thermal ALD of Cu on Cu(111) from Cu(hfac)(vtms), then HI, then H2, doses: 10 Pa for 2 s then 100 Pa for 10 s then 100 Pa for 10 s, with 5 s purges, hfac: hexafluoroacetylacetonate, vtms: vinyltrimethylsilane, SiC5H12 by a mean-field microkinetic model on rev-vdW-DF2 (worse than guessing on published processes) (remark: this model missed its lab check; a ligand's loss in the gas isn't simulated, so a lack of growth or a window may be false; the model has no sink for the precursor's carbon, so any that stays limits growth; by-products leave only because the model's crowding weakens their binding; self-limited growth, with solid C favoured; not yet steady) => net Cu atom uptake per ALD cycle at 200 °C 0.53 atoms/nm²